Calculated properties

HoBiSe3 [R3m]
functional: r2SCAN+rVV10
mass density: 7.18 g/cm³
energy relative to competing phases: 35 meV atom⁻¹

MgY4S2 [Cmcm]
functional: r²SCAN
mass density: 4.12 g/cm³
energy relative to competing phases: 18 meV atom⁻¹
cohesive energy of the solid: 4.76 eV atom⁻¹
D(EF): 0.63 per eV per atom